Simulation summary

Crystal  Symmetry  System  Theory  Remark  Result
Al3Sc  Pm-3m  Ni on Al's site  r²SCAN  not checked against measurements  defect formation energy relative to the lowest-energy Ni site at the Al-rich limit where a native defect becomes spontaneous 0.31 eV; defect formation energy relative to the lowest-energy Ni site at the Sc-rich limit where a native defect becomes spontaneous 0.00 eV; defect formation energy relative to the lowest-energy Ni site, with chemical potentials halfway between their extremes 0.00 eV
hexagonal TaSi<sub>2</sub> (tantalum silicide)  P6<sub>2</sub>22  Ni at the Ta position  PBEsol  not checked against measurements  defect formation energy relative to the lowest-energy Ni site at the Ta-rich limit where a native defect becomes spontaneous 3.76 eV; defect formation energy relative to the lowest-energy Ni site at the Si-rich limit where a native defect becomes spontaneous 0.00 eV; defect formation energy relative to the lowest-energy Ni site, with chemical potentials halfway between their extremes 0.65 eV
cubic RuAl intermetallic  Pm-3m  Ni at the Al position  PBEsol  not checked against measurements  defect formation energy relative to the lowest-energy Ni site at the Ru-rich limit where a native defect becomes spontaneous 0.00 eV; defect formation energy relative to the lowest-energy Ni site at the Al-rich limit where a native defect becomes spontaneous 2.25 eV; defect formation energy relative to the lowest-energy Ni site, with chemical potentials halfway between their extremes 1.11 eV
orthorhombic RhSi (rhodium silicide)  Pnma  Ni at the Rh position  PBEsol  not checked against measurements  defect formation energy relative to the lowest-energy Ni site at the Rh-rich limit where a native defect becomes spontaneous 1.26 eV; defect formation energy relative to the lowest-energy Ni site at the Si-rich limit where a native defect becomes spontaneous 0.00 eV; defect formation energy relative to the lowest-energy Ni site, with chemical potentials halfway between their extremes 0.00 eV
tetragonal Al<sub>3</sub>Nb intermetallic  I4/mmm  Ni at the Al position, Al on 2b sites, Al3Ti prototype (D0_22)  RPBE  not checked against measurements; it's magnetic in only some functionals  defect formation energy relative to the lowest-energy Ni site at the Al-rich limit where a native defect becomes spontaneous 2.13 eV; defect formation energy relative to the lowest-energy Ni site at the Nb-rich limit where a native defect becomes spontaneous 0.57 eV; defect formation energy relative to the lowest-energy Ni site, with chemical potentials halfway between their extremes 0.57 eV
cubic CoSi (cobalt silicide)  P2<sub>1</sub>3  Ni at the Co position  r²SCAN  not checked against measurements  defect formation energy relative to the lowest-energy Ni site at the Co-rich limit where a native defect becomes spontaneous 0.16 eV; defect formation energy relative to the lowest-energy Ni site at the Si-rich limit where a native defect becomes spontaneous 0.00 eV; defect formation energy relative to the lowest-energy Ni site, with chemical potentials halfway between their extremes 0.00 eV